We ran GFN1-xTB (tight binding) on Ga3Al2As4Sb in R3m (+1.6% biaxial (0001) strain at constant perpendicular cell length) and found that its energy difference ΔE with respect to the unstrained lattice is 5.177 meV atom⁻¹ and its mean biaxial stress (tension positive) is 2.080 GPa.

When LiCuS2 in Pnnm (-4.5% biaxial strain in the (010) plane) is calculated with DFT-PBEsol, the volume is 15.3 Å³ per atom.

When GeSn3S5Se3 in Pm is calculated with DFT (r2SCAN), the computed bandgap energy is 0.71 eV.

When Fe2Co3Pt in Cmmm ((100) biaxial strain, ε = +1.6%) is calculated with PET-OMat-S (machine-learned potential), the volume is 12.4 Å³ per atom.

When Lu2Ge2O5 in P-3m1 is calculated with r2SCAN+rVV10, the computed direct band gap is 1.048 eV.

We ran non-SCC DFTB (tight binding) on α-cristobalite SiO2 in P41212 (+2% biaxial strain in the (110) plane) and found that its energy difference ΔE with respect to the unstrained lattice is 1.468 meV atom⁻¹ and its mean biaxial stress (tension positive) is 0.868 GPa.

We ran DFT-PBEsol on a sheet of BiSbS3 (using the BiSbSe3 cell parameters) (remark: without LO-TO splitting) and found that its top zone-centre optical mode is 252 cm⁻¹.

We ran PBE+D3(BJ) on beta-gallium monosulfide in P6_3/mmc (+1.5% [1-100] uniaxial strain) and found that its min. optical phonon freq. at Γ (imag. as negative) is 20.94 cm⁻¹, its ε_∞ (isotropic average) is 6.503 and its n_∞ (orientational average) is 2.550. When unstrained GaS (P63/mmc) is measured, the refractive index is 2.715 (at 633 nm). When unstrained GaS (hexagonal, P63/mmc) is measured, the electronic permittivity is 6.7 (in the basal plane).

We ran hybrid DFT (HSE06) on GeF2 in Pnma and found that its computed direct band gap is 5.380 eV.

When YSc2InN4 in I-4m2 (-3% [001] uniaxial strain) is calculated with DFT (LDA), the energy difference ΔE with respect to the unstrained lattice is 11.82 meV atom⁻¹ and the uniaxial normal stress (compression negative) is -10.97 GPa.

When CoAgNi in P3m1 (-0.75% [0001] uniaxial strain) is calculated with vdW-DF (remark: doubtful), the volume is 14.1 Å³ per atom.

When PdNi3Ge2Si2 in Pm ((010) biaxial strain, ε = +1.5%) is calculated with AM05, the electronic density of states near the Fermi level (within about 0.2 eV) is 0.322 states/eV per atom.

When SrLaGaO4 in I4mm (+1% biaxial strain in the (110) plane) is calculated with DFT-PBEsol, the strain perpendicular to the (110) plane is -0.808 %.

When Al8P7Sb in Cm is calculated with WC, the computed direct band gap is 0.485 eV.

We ran revPBE on BiAl3O6 in R3 (remark: doubtful: it includes the strain energy of another functional's geometry) and found that its E_form is -2.24 eV per atom.

We ran DFT-PBEsol on InAl2Sb3 in P3m1 and found that its B_0 is 50 GPa.